Computed values

## monoclinic Li$_3$MnSbO$_6$ (C2, no. 5)
r²SCAN+U results
ΔE to next VB (same spin): 0.01 eV